DFT results

Fr2KYBr6 (francium potassium yttrium bromide) (Fm-3m) / HSE / theoretical direct band gap 5.336 eV